Task: estimate the r2SCAN+rVV10 result for a free-standing (111) film of 6 cation layers cut from monoclinic (P21/c) ZrO2 (bare, doped with 2 N for O and 1 O vacancy per 49 Å² cell, dopants in the outermost cation layer) (remark: not checked against measurements).
Answer: average number of cations bonded to N 4, mean N bond distance 2.145 Å, ⟨q_Bader⟩ of N -1.69 e, smallest nitrogen–nitrogen spacing 3.72 Å, closest N-to-O-vacancy distance 2.29 Å and average change in bond vectors far from the dopants 0.01 Å

Q: What does r2SCAN+rVV10 give for an isolated slab of 6 cation layers cleaved from bulk rutile SnO2 (P42/mnm) along the (110) plane (2×1 cell, bare faces, 2 nitrogen in place of oxygen and 1 oxygen vacancy per 43 Å² cell, dopants in the second cation layer) (remark: not checked against measurements)?
A: The average number of cations bonded to N is 3, the mean N bond distance is 2.030 Å, the ⟨q_Bader⟩ of N is -1.54 e, the smallest nitrogen–nitrogen spacing is 3.43 Å, the closest N-to-O-vacancy distance is 2.17 Å and the average change in bond vectors far from the dopants is 0.01 Å.